Relaxed structures from a DFT study of the etch step (*Si)2(*SiCl)CCl → the surface without it + CCl2(g) (CCl2 leaving, with its neighbour's Cl; C in place of the reacting Si atom) on Si(100)-(2×1), with one Cl on each dimer atom

They can include metastable forms, forms that only their symmetry keeps from distorting, and reference structures, such as a clean host or a free molecule. Many lattices were held, and may come from another functional. Learned potentials proposed many of the starting structures, and made any amorphous part.

A slab (1 C, 8 Cl, 16 H and 55 Si atoms), relaxed in r2SCAN+rVV10 with the first 32 atoms held:
80
Lattice="10.8715 0 0 0 10.8715 0 0 0 25" pbc="T T F"
H 0.805 0.805 6.004
H 6.24 0.804 6
H 1.913 1.913 6.004
H 7.35 1.914 6
H 3.523 3.523 6.004
H 8.958 3.522 6
H 4.63 4.63 6.004
H 10.068 4.632 6
H 0.804 6.24 6
H 6.241 6.241 6.004
H 1.914 7.35 6
H 7.348 7.348 6.004
H 3.522 8.958 6
H 8.959 8.959 6.004
H 4.632 10.068 6
H 10.066 10.066 6.004
Si 0 0 6.927
Si 5.436 0 6.927
Si 2.718 2.718 6.927
Si 8.154 2.718 6.927
Si 0 5.436 6.927
Si 5.436 5.436 6.927
Si 2.718 8.154 6.927
Si 8.154 8.154 6.927
Si 4.077 1.359 8.286
Si 9.513 1.359 8.286
Si 1.359 4.077 8.286
Si 6.795 4.077 8.286
Si 4.077 6.795 8.286
Si 9.513 6.795 8.286
Si 1.359 9.513 8.286
Si 6.795 9.513 8.286
Si 8.136 0.019 9.647
Si 5.459 2.686 9.633
Si 10.841 2.741 9.636
Si 8.183 5.413 9.62
Si 2.699 5.462 9.636
Si 0.02 8.136 9.647
Si 5.401 8.207 9.645
Si 2.746 10.822 9.664
Si 1.349 1.353 10.898
Si 4.095 4.086 10.894
Si 6.838 6.846 10.854
Si 9.525 9.524 10.938
Si 6.783 1.345 11.077
Si 9.487 4.066 11.07
Si 1.358 6.791 11.076
Si 4.068 9.485 11.168
Si 5.541 5.445 12.127
Si 2.673 2.761 12.186
Si 8.137 8.186 12.246
Si 0.038 10.859 12.258
Si 10.835 5.453 12.443
Si 5.401 0.077 12.537
Si 8.148 2.686 12.477
Si 2.744 8.012 12.575
Si 1.331 3.982 13.647
Si 9.564 1.252 13.728
Si 3.999 1.66 13.746
Si 6.78 4.201 13.683
Si 9.471 6.91 13.71
Si 6.785 9.418 13.744
Si 4.185 6.372 13.761
Si 1.369 9.592 13.757
Si 4.607 3.916 14.607
Si 2.253 0.597 14.937
Si 0.474 2.223 14.94
Si 7.702 5.96 14.919
Si 5.894 7.539 14.923
Si 10.404 8.688 14.941
Si 8.622 10.326 14.945
C 4.458 3.909 16.442
Cl 8.162 5.393 16.847
Cl 2.744 0.111 16.88
Cl 10.87 2.76 16.868
Cl 0.008 8.126 16.868
Cl 5.394 8.063 16.854
Cl 8.15 10.857 16.881
Cl 5.353 2.741 17.307
Cl 3.395 4.904 17.317
